Computed values

Mg2TiSn3O10 in Cm, +2.25% biaxial strain in the (001) plane by DFT-LDA (remark: doubtful) => harmonic average of the effective mass of holes over crystal directions 2.518 m0, strain energy 11.84 meV per atom
Si2CO6 in C222 by GGA-PBEsol (remark: doubtful) => harmonic average of the effective mass of holes over crystal directions 2.442 m0